When the 90° Shockley partial in SiC (space group F-43m) (Burgers vector 1/6⟨112⟩, line along ⟨110⟩, glide plane (111), core structure: glide set, with the double-period reconstruction, dipole array with cores 15 Å apart) is calculated with r²SCAN (remark: not checked against measurements), the shortest Si-C bond (at the Si core) is 1.84 Å, the longest Si-C bond (at the Si core) is 2.04 Å and the Si-Si bond length (at the Si core) is 2.34 Å.